Simulation summary

compound	system	functional	remark	ground-state spin multiplicity
gaseous YI2⁺	cation of: yttrium diiodide	ωB97M-V//ωB97X-D3(BJ)	-	1
gaseous Ga(vinyl)2⁻	anion of: divinylgallium	ωB97M-V//ωB97X-D3(BJ)	-	1
gaseous ReCp(C2H4)(CO)2	-	ωB97M-V//PBE0-D3(BJ)	-	1
gaseous OsBr2⁻	anion of: osmium dibromide	ωB97M-V//ωB97X-D3(BJ)	-	4
gaseous In(OiPr)2⁺	cation of: diisopropoxoindium	ωB97M-V//ωB97X-D3(BJ)	the ion is at best metastable	1
gaseous RuCpI(CO)2	-	ωB97M-V//PBE0-D3(BJ)	-	1
gaseous VBr3⁺	cation of: vanadium tribromide	ωB97M-V//ωB97X-D3(BJ)	-	2
gaseous MoBr5	-	ωB97M-V//PBE0-D3(BJ)	-	2
gaseous PF2⁻	anion of: phosphorus difluoride	ωB97M-V//ωB97X-D3(BJ)	-	1
gaseous RuClBr2	name: dibromochlororuthenium	ωB97M-V//ωB97X-D3(BJ)	-	4
gaseous C2F⁺	cation of: fluoroethynyl radical	ωB97M-V//ωB97X-D3(BJ)	-	3
gaseous Cu(mmp)2	mmp: 1-methoxy-2-methyl-2-propoxo	ωB97M-V//PBE0-D3(BJ)	-	2
gaseous [Mo(NH2)5]2	-	ωB97M-V//PBE0-D3(BJ)	spin-contaminated; a ground state's spin is unsure	1
gaseous ReBr2⁻	anion of: rhenium dibromide	ωB97M-V//ωB97X-D3(BJ)	-	5
gaseous CoO⁺	cation of: cobalt monoxide	ωB97M-V//ωB97X-D3(BJ)	-	5
gaseous InEt2⁺	cation of: diethylindium	ωB97M-V//ωB97X-D3(BJ)	-	1
gaseous SnH3	-	ωB97M-V//PBE0-D3(BJ)	-	2
gaseous Mo(EtCp)⁻	anion of: (ethylcyclopentadienyl)molybdenum	ωB97M-V//ωB97X-D3(BJ)	-	7
gaseous HfF2(NMe2)⁺	cation of: (dimethylamido)difluorohafnium	ωB97M-V//ωB97X-D3(BJ)	-	1
gaseous AsHBr⁻	anion of: bromohydridoarsenic	ωB97M-V//ωB97X-D3(BJ)	-	1
gaseous AuS	name: gold monosulfide	ωB97M-V//ωB97X-D3(BJ)	-	2
gaseous GeCl3	-	ωB97M-V//ωB97X-D3(BJ)	-	2
gaseous Ir(hfac)(chd)	chd: 1,3-cyclohexadiene, hfac: hexafluoroacetylacetonato	ωB97M-V//PBE0-D3(BJ)	-	1
gaseous Mn(iPr-amd)2	iPr-amd: N,N'-diisopropylacetamidinato	ωB97M-V//PBE0-D3(BJ)	-	6
gaseous Sb(vinyl)⁻	anion of: vinylantimony	ωB97M-V//ωB97X-D3(BJ)	-	2
gaseous RuFCl2	name: dichlorofluororuthenium	ωB97M-V//ωB97X-D3(BJ)	-	4
gaseous NCl2	-	ωB97M-V//PBE0-D3(BJ)	-	2
gaseous MoEtCl3⁻	anion of: trichloro(ethyl)molybdenum	ωB97M-V//ωB97X-D3(BJ)	-	4
gaseous Ga(iPr)2⁻	anion of: diisopropylgallium	ωB97M-V//ωB97X-D3(BJ)	-	1
gaseous Pd(O2CH)2⁺	cation of: bis(formato)palladium	ωB97M-V//ωB97X-D3(BJ)	-	2
gaseous MoH(CO)2⁺	cation of: dicarbonylhydridomolybdenum	ωB97M-V//ωB97X-D3(BJ)	a ground state's spin is unsure	3
gaseous RhHI2	-	ωB97M-V//PBE0-D3(BJ)	a ground state's spin is unsure	1